PbCdSe2 (P3m1) by DFT-PBEsol -> average electron effective mass 0.34 m_0
tetragonal AgScTe2 (I-42d, No. 122) by DFT-HSE06 -> volume per atom 34.3 Å^3/atom
orthorhombic SrAg2SiTe4 (I222, No. 23) by r²SCAN+D4 -> calculated band gap 0.00 eV
BaAl2SnO6 (P4/mmm) by SevenNet-0 (machine-learned potential) -> elastic stiffness c44 41.29 GPa, Poisson's ratio (Voigt–Reuss–Hill average) 0.419
LaTaN2O (Fmmm), -0.75% biaxial strain in the (001) plane by DFT-HSE06 -> cell length a 7.827 angstrom, b-axis lattice constant 7.942 angstrom, unit cell dimension c 8.279 angstrom, mass per unit volume 9.392 g cm⁻³, mean distance to the closest neighbouring atom 2.134 angstrom, distance from tantalum to the closest atom in its first coordination shell 2.020 angstrom
RhAuCu4 (Pmmm) by vdW-DF3-opt1 -> volume per atom 12.9 Å^3/atom
tetragonal MgLi2SiSe4 (I-42m, No. 121) by SCAN -> ΔHf -1.10 eV atom⁻¹
rhombohedral CaAg4P2 (R-3m, No. 166) by PBEsol+D3(BJ) (remark: doubtful: it includes the strain energy of another functional's geometry) -> ΔHf -0.25 eV atom⁻¹